Crystal; Symmetry; Case; Functional; Result
YSc2N3; C2/m; Zr substituting for Y, 1 in 5; PBEsol; substitutional energy -1.22 eV
Sn3Rb; -; slab cut parallel to the (0001) plane, about 8 Å thick, with barium in place of the outermost rubidium; PBEsol; density of states within about 0.2 eV of the Fermi energy 0.957 states/eV per atom
Pb3ZrTi2O9; P4mm; neutral O vacancy (site 6 of 6), 30-atom cell; PBE; "mean outward displacement of first-shell atoms from the defect site 0.115 Å; maximum host-atom displacement Δr_max 0.271 Å"
NiCo3; P4/mmm, no. 123; (1 1 0) slab, 3.4 Å thick film; vdW-DF-cx; surface energy 3.30 J m⁻²